When the (100) face of tetragonal LaCuOTe [P4/nmm] (d_slab = 8.3 Å) is calculated with SevenNet-l3i5 (machine-learned potential), the specific surface energy is 0.5 J m⁻².
When the (100) face of monoclinic PdP2 [C2/c] (d_slab = 11.8 Å) is calculated with r²SCAN, the specific surface energy is 1.1 J m⁻².
We ran DFT-LDA on the (110) face of CsCl-type TiFe (d_slab = 12.4 Å) (remark: doubtful: it includes the strain energy of another functional's geometry) and found that its specific surface energy is 3.0 J m⁻².
When the (10-10) surface of wurtzite ZnSe [P63mc] (10.4 Å film) is calculated with GGA-PBE (remark: doubtful: it includes the strain energy of another functional's geometry), the specific surface energy is 0.3 J m⁻². Measurements on ZnSe (F-43m) find a surface energy of 0.6 J/m² ((110) face, fracture energy, fracture experiments).
We ran r²SCAN on the (010) surface of LuTaO4 [Pc] (5.0 Å film) and found that its specific surface energy is 0.9 J m⁻².
We ran MACE-MPA-0 (machine-learned potential) on the (010) face of orthorhombic Si2N2O [Cmc21] (d_slab = 8.3 Å) and found that its specific surface energy is 2.0 J m⁻².
We ran rev-vdW-DF2 on the (001) face of body-centered cubic Nb (d_slab = 16.5 Å) (remark: doubtful: it includes the strain energy of another functional's geometry) and found that its specific surface energy is 2.6 J m⁻². As measured, Nb (Im-3m) has a mean surface energy of 2.1 J/m² (high temperature, near melting point).
When the (001) face of orthorhombic FeB [Pnma] (d_slab = 3.9 Å) is calculated with MACE-MPA-0 (machine-learned potential), the specific surface energy is 2.8 J m⁻².